Calculations on a missing gallium atom (VGa) in zinc blende gallium phosphide (F-43m) (charge -2, spin 1/2, about C3v symmetry, nucleus: P with 4 Ga at 2.36 to 2.39 Å, 3.83 Å from the atom with the most spin, mean of 3 alike) with HSE06 (remark: the isotropic part lacks core polarization) yield a principal ³¹P hyperfine value (smallest in size) of 27.5 MHz, a principal ³¹P hyperfine value (middle in size) of 28.3 MHz and a principal ³¹P hyperfine value (largest in size) of 76.5 MHz.